{"formula": "SbAlAs2", "sg": "P3m1", "xc": "DFT-r2SCAN", "ΔHf [eV atom⁻¹]": -0.13}
{"formula": "NbC", "sg": "P-6m2", "case": "+1.6% uniaxial strain along [0001], other dimensions held", "xc": "HSE12", "DOS within ~0.2 eV of EF [states/eV per atom]": 0.539}
{"formula": "Sr2LuFeO6", "sg": "Fm-3m", "xc": "DFT-r2SCAN", "ΔHf [eV atom⁻¹]": -2.76}
{"formula": "YHCl2", "sg": "P63/mmc", "case": "uniaxially strained by +1% along [1-100], zero transverse strain", "xc": "r2SCAN+D3(BJ)", "hole effective mass mh* harmonically averaged over directions [m_e]": 2.131, "E_strained − E_unstrained [meV per atom]": 0.697, "uniaxial stress σ (positive in tension) [GPa]": 1.127}
{"formula": "Pd6SbTe2", "sg": "I4mm", "case": "+0.5% isotropic strain within the (001) plane", "xc": "DFT-HSE06", "DOS within ~0.2 eV of EF [states/eV per atom]": 0.329, "E_strained − E_unstrained [meV per atom]": 0.276, "average in-plane normal stress (+ tensile, − compressive) [GPa]": 0.471}
{"formula": "Li2MgSiS4", "sg": "I-4", "xc": "rMGGAC", "calculated band gap [eV]": 4.30}
{"formula": "thiourea (thiocarbamide) phase VI", "xc": "r2SCAN+D3(BJ)", "conduction-band effective mass [m_e]": 1.87}
{"formula": "In5GaSe6", "sg": "Cm", "case": "+1% isotropic strain within the (001) plane", "xc": "HSE06+D3", "longest center-to-vertex distance in the Se coordination polyhedron [Å]": 2.667, "lattice strain Δd/d0 of the (001) planes [%]": -0.743}
{"formula": "hafnium mononitride", "sg": "P63/mmc", "case": "input structure in space group P63/mmc", "xc": "GW (G0W0 from PBE)", "remark": "doubtful", "⟨vF⟩ [10⁵ m/s]": 7.110}
{"formula": "HP1-silicon(IV) sulfide", "sg": "P21/c", "xc": "N12-SX", "calculated band gap [eV]": 4.36}
{"formula": "Mn2FeSi", "sg": "F-43m", "xc": "DFT-PBEsol", "remark": "doubtful", "B0 [GPa]": 255}
{"formula": "HfV5", "sg": "Cmmm", "xc": "DFT-HSE06", "DOS within ~0.2 eV of EF [states/eV per atom]": 1.132}